First-principles data

formula	case	functional	remark	Bader atomic charge q(Cl) in the core-hole final state, hole charge counted [e]	core-hole-induced increase in the adsorbate's Bader electron count (overestimates CT)
hydroxyl-covered monoclinic HfO$_2$(001) with a bridging OH density of 7.6 × 10¹⁴ cm⁻²	Cl atom (bonded to Cl, and to Hf of the surface; accepting an H bond from O) of intact adsorbed Cl2, θ = 0.95 nm⁻²	r2SCAN on r2SCAN+rVV10 geometries	less sure, as electrons probably drifted into a level that the hole pulls down	0.33	0.41